Q: What does PBEsol give for ordered GaP0.5Sb0.5 in C2/m?
A: The average distance between P and its 6 nearest neighbours is 2.523 angstrom.